Simulation summary

Interstitial Ag in AgInS2 in Pna21 was studied in r2SCAN with HSE06 band edges, where its ε(+1/0) − Ev equals 1.58 eV and its Ec − ε(+1/0) equals 0.02 eV.
Within r2SCAN+rVV10 with HSE06 band edges, a substitutional Sm impurity at the Pd site in PdGeO4 in C2/m, no. 12 (remark: further charges may be stable) is found to have a non-4f unpaired-electron count for net charge +1 of 2, a non-4f unpaired-electron count for net charge 0 of 1 and a non-4f unpaired-electron count for net charge -1 of 0.00.
The (Va_Ca + Va_Ca) complex in alpha-CaF2 was studied in r2SCAN (remark: the host may rearrange around v_Ca–v_Ca(0); the host may rearrange around v_Ca(0)), where its binding energy of the complex (Va_Ca (q = 0) + Va_Ca (q = 0) -> (Va_Ca–Va_Ca) (q = 0), energy cost of separating the pair) equals 1.17 eV.
Interstitial H in MgBeSi2P4 in I-4 was studied in r2SCAN with HSE06 band edges, where its ε(+1/−1) − Ev equals 1.51 eV and its Ec − ε(+1/−1) equals 0.46 eV.